1. Al2Ti5N3 (R-3m, #166): r2SCAN magnetization M 0.00 μB/atom
2. Li3OI (P63/mmc, #194): r2SCAN+rVV10 magnetization M 0.00 μB/atom
3. silver dichromate (P-1, #2): r2SCAN+U magnetization M 0.00 μB/atom
4. CsNaBe2P2 (P-3m1, #164): BEEF-vdW magnetization M 0.00 μB/atom
5. MgTiW3N6 (P1, #1): r2SCAN magnetization M 0.00 μB/atom
6. TbNi2Sb2 (P4/nmm, #129): r2SCAN (remark: 4f moments left out) magnetization M 0.00 μB/atom
7. Ca2P2Se6 (R-3, #148): r2SCAN+rVV10 magnetization M 0.00 μB/atom
8. TlCuBeSe2 (Cccm, #66): r2SCAN+rVV10 magnetization M 0.00 μB/atom
9. LiPd2Pb (Fm-3m, #225): r2SCAN magnetization M 0.00 μB/atom
10. CaMgSi (P4/nmm): r2SCAN magnetization M 0.00 μB/atom
11. bismuth arsenide (R3m, #160): r2SCAN+rVV10 magnetization M 0.00 μB/atom
12. orthorhombic perovskite KHgF3: r2SCAN magnetization M 0.00 μB/atom
13. ThPSe (P4/nmm): r2SCAN+rVV10 magnetization M 0.00 μB/atom
14. Ca2Ni4Al9Si5 (P-3m1, #164): r2SCAN magnetization M 0.00 μB/atom
15. Li11Ir7Pt4Ga22 (C2/m, #12): r2SCAN magnetization M 0.00 μB/atom
16. Tb2Ni2Ir2As3 (I-4m2, #119): r2SCAN (remark: 4f moments left out) magnetization M 0.00 μB/atom